Simulation summary

Crystal & Space group & Functional & Remark & Result \\
\hline
LiAl2NbO6 & R3 & r²SCAN & - & directionally averaged hole effective mass (harmonic mean) 2.298 m_e \\
Cs5Rb3Te4 & Pm & r2SCAN+D3(BJ) & - & directionally averaged hole effective mass (harmonic mean) 1.442 m_e \\
Li2YLuS4 & I-4m2 & SCAN+rVV10 & - & directionally averaged hole effective mass (harmonic mean) 0.582 m_e; excess enthalpy over a mechanical mixture of I41/amd LiLuS2 and I41/amd LiYS2 3.249 meV per atom \\
Cs2PbBr3I & I4mm & PBEsol & - & directionally averaged hole effective mass (harmonic mean) 0.292 m_e \\
CsKAg2O4 & C2 & TM & doubtful & directionally averaged hole effective mass (harmonic mean) 3.015 m_e \\
Cs2AuH & R-3m & PBEsol & - & directionally averaged hole effective mass (harmonic mean) 0.535 m_e; modulus of rigidity (Hill average) 5.08 GPa; VRH-averaged elastic modulus E 12.87 GPa; C11 13.97 GPa; C12 5.01 GPa \\
MgZnPoTe & Cc & PBEsol & - & directionally averaged hole effective mass (harmonic mean) 0.219 m_e; modulus of rigidity (Hill average) 14.59 GPa; VRH-averaged elastic modulus E 38.95 GPa; isotropic Poisson ratio (VRH) 0.335; vL (polycrystal) 3.264 km s⁻¹ \\
KNaZnS2 & C2/c & r²SCAN & - & directionally averaged hole effective mass (harmonic mean) 1.156 m_e \\
LiFeTi2O6 & R3 & PBEsol & not the ground state & directionally averaged hole effective mass (harmonic mean) 2.323 m_e; modulus of rigidity (Hill average) 72.04 GPa; VRH-averaged elastic modulus E 187.3 GPa; C11 290.4 GPa; C12 129.3 GPa; C13 82.84 GPa \\
Zn2Si2P2SbAs & P1 & MVS & - & directionally averaged hole effective mass (harmonic mean) 0.246 m_e \\
Zn3Pb3Se5Te & P3m1 & PBEsol & - & directionally averaged hole effective mass (harmonic mean) 0.451 m_e \\
Cd3Mg2Se2Te3 & R3m & r²SCAN & - & directionally averaged hole effective mass (harmonic mean) 0.370 m_e \\
MgGeZn2O4 & Pmm2 & rVV10 & - & directionally averaged hole effective mass (harmonic mean) 1.569 m_e \\
Sc2Te3 & R-3c & AM05 & - & directionally averaged hole effective mass (harmonic mean) 0.149 m_e \\
ZrSn2O6 & P-31m & r²SCAN & doubtful & directionally averaged hole effective mass (harmonic mean) 1.367 m_e \\
Pb2HgSn2S5 & R-3m & r²SCAN & - & directionally averaged hole effective mass (harmonic mean) 0.387 m_e \\